Simulation summary

| crystal | symmetry | system | theory | remark | result |
|---|---|---|---|---|---|
| LaTiNi2Ge2 | P-3m1 | (0001) in-plane biaxial strain of +3%, no out-of-plane cell relaxation | PET-OMat-S (machine-learned potential) | - | energy relative to the unstrained cell 26.39 meV/atom; mean in-plane stress, positive in tension 7.566 GPa |
| Ta2IrNi8 | C2/m | (001) biaxial strain, ε = +1.5% | PET-OMat-S (machine-learned potential) | - | energy relative to the unstrained cell 5.925 meV/atom; mean in-plane stress, positive in tension 5.032 GPa |
| Ca6HfS8 | Fm-3m | uniaxially strained by -3% along [111] | MACE-MPA-0 (machine-learned potential) | - | energy relative to the unstrained cell 4.924 meV/atom; uniaxial stress, positive in tension -2.110 GPa |
| CoPt2 | I4/mmm | (001) biaxial strain, ε = -1% | PBEsol | doubtful | energy relative to the unstrained cell 3.683 meV/atom |
| Pb7SSe5Te | R3m | uniaxially strained by +3% along [0001] | r2SCAN | - | energy relative to the unstrained cell 4.097 meV/atom; uniaxial stress, positive in tension 1.514 GPa |
| Zr4HfTaMo2C8 | C2/m | -2% biaxial strain in the (001) plane | PET-OMat-S (machine-learned potential) | - | energy relative to the unstrained cell 15.86 meV/atom; mean in-plane stress, positive in tension -10.93 GPa |
| alpha-Y2Si2O7 | P-1 | +1% uniaxial strain along [001], other dimensions held | PBEsol | - | energy relative to the unstrained cell 0.713 meV/atom; uniaxial stress, positive in tension 1.898 GPa |
| HfZrB | P2/m | (001) in-plane biaxial strain of +1.6%, no out-of-plane cell relaxation | MACE-MPA-0 (machine-learned potential) | - | energy relative to the unstrained cell 9.277 meV/atom; mean in-plane stress, positive in tension 5.469 GPa |
| HfTiMo2O10 | P-1 | +2.4% uniaxial strain along [001], other dimensions held | r²SCAN+rVV10 | - | energy relative to the unstrained cell 6.815 meV/atom; uniaxial stress, positive in tension 6.221 GPa |
| Pd7Al | I4/mmm | -0.8% biaxial strain in the (001) plane | MEAM (force field) | - | energy relative to the unstrained cell 0.864 meV/atom; mean in-plane stress, positive in tension -1.128 GPa |
| calcium oxide | - | uniaxially strained by +1.2% along [110] | TM | - | energy relative to the unstrained cell 1.085 meV/atom; uniaxial stress, positive in tension 2.386 GPa |
| Sc2TiO5 | Cmcm | (001) in-plane biaxial strain of +2.4%, no out-of-plane cell relaxation | MACE-MPA-0 (machine-learned potential) | - | energy relative to the unstrained cell 16.88 meV/atom; mean in-plane stress, positive in tension 8.229 GPa |
| ordered Cd0.5Zn0.5S0.5Se0.5 | P6_3mc | (10-10) biaxial strain, ε = -1% | r2SCAN | - | energy relative to the unstrained cell 1.683 meV/atom; mean in-plane stress, positive in tension -0.956 GPa |
| Cd4ZnHgSe5Te | Cm | uniaxially strained by +3% along [001] | PET-OMat-S (machine-learned potential) | - | energy relative to the unstrained cell 3.360 meV/atom; uniaxial stress, positive in tension 1.214 GPa |
| 2H-strontium nickelate | - | (11-20) in-plane biaxial strain of +2.4%, no out-of-plane cell relaxation | r2SCAN | - | energy relative to the unstrained cell 11.24 meV/atom; mean in-plane stress, positive in tension 5.974 GPa |
| SC16 gallium arsenide | Pa-3 | (001) biaxial strain, ε = +0.8% | r²SCAN+D3(BJ)-ATM | - | energy relative to the unstrained cell 1.218 meV/atom; mean in-plane stress, positive in tension 1.190 GPa |